With LDA+U, we obtain for VMoF6 (R-3) (remark: doubtful: it relaxed to a cell whose proportions differ from the given one's by over 8%) a volume of 12.0 Å³ per atom.

Calculations on KGeP (R3m) with LDA yield an elastic constant C13 of 18.49 GPa, an elastic constant C33 of 79.57 GPa, an elastic constant C44 of 25.07 GPa, a Poisson's ratio (Hill average) of 0.221, a longitudinal speed of sound in a polycrystal of 4.979 km/s and a transverse speed of sound in a polycrystal of 2.978 km/s.

Calculations on FeBiO4 (Cmmm) with HSE06 yield a net moment of 0.83 μB per atom.

With BEEF-vdW, we obtain for Mg2Pd (I4/mcm) (remark: without LO-TO splitting) a top optical phonon of 269 cm⁻¹.

With PBEsol, we obtain for Li2MgSnSe4 (P2/m) a lowest optical phonon at the zone centre (negative if imaginary) of 54.79 cm⁻¹.

Calculations on Tl4As3Bi (Amm2) with AM05 yield an energy of formation of 0.17 eV per atom.

With PBEsol, we obtain for SrAgSi3 (I4mm) (+2.4% biaxial strain in the (110) plane) a volume of 19.7 Å³ per atom.

With r2SCAN, we obtain for Ca2Si3O8 (C2/m) a mean distance from the Si site to its 6 nearest neighbours of 1.808 Å.

With MACE-MPA-0 (machine-learned potential), we obtain for Co2Zn2Ge (P-3m1) (-2.4% uniaxial strain along [11-20], other dimensions held) (remark: without LO-TO splitting) a top optical phonon of 287 cm⁻¹.

Calculations on Pt5PdSi3 (Amm2) with HSE06 (remark: doubtful: it includes the strain energy of another functional's geometry) yield an energy of formation of -0.81 eV per atom.

With PET-OMat-S (machine-learned potential), we obtain for Mn3Pt (Pm-3m) (+3% biaxial strain in the (110) plane) an energy relative to the unstrained cell of 25.33 meV/atom and a mean in-plane stress, positive in tension of 9.213 GPa.

Calculations on WPdPt (Cmcm) with LDA yield a volume of 14.5 Å³ per atom.

Calculations on CaY2GeO6 (R-3) with PBEsol yield a bulk modulus of 120 GPa.

With rigid-ion Morse (force field), we obtain for SrAl4O7 (C2/c) (+2% biaxial strain in the (001) plane) an energy relative to the unstrained cell of 6.299 meV/atom and a mean in-plane stress, positive in tension of 3.889 GPa.

With PBEsol, we obtain for Cd5HgZn2S8 (P3m1) (remark: without LO-TO splitting) a top optical phonon of 326 cm⁻¹.

Calculations on GaAl4P5 (I-4) (+0.8% biaxial strain in the (001) plane) with HSE06 yield a calculated smallest direct gap of 2.891 eV.

Calculations on Pb2ZrTiO6 (Cm) (-4.5% biaxial strain in the (010) plane) with HSE06 yield a volume of 13.0 Å³ per atom.

Calculations on MgY3O (Pm-3m) with LDA yield a volume of 21.0 Å³ per atom.

Calculations on SbInSe3 (R3c) with r2SCAN (remark: without LO-TO splitting) yield a top optical phonon of 211 cm⁻¹.

Calculations on BiAs3S6 (Pmc2_1) with PET-OMAD-S+D3(BJ) (machine-learned potential) (remark: doubtful: the cell and its end members may not have kept one structure) yield an energy of mixing from As2S3 and Bi2S3 in the Pnma structure of 24.62 meV/atom.

Calculations on Cs5AuO2Te (P4/mmm) with r2SCAN (remark: without LO-TO splitting) yield a top optical phonon of 570 cm⁻¹.

With rMS-RPBEl, we obtain for NbCr2C2N (Amm2) a density of states within about 0.4 eV of the Fermi level of 0.350 states/eV per atom.

Calculations on Pt3SSe5 (P3m1) with rVV10 yield an energy of formation of -0.37 eV per atom.

Calculations on Ru3InSi2 (P4/mmm) with LDA yield a density of states within about 0.2 eV of the Fermi level of 0.541 states/eV per atom.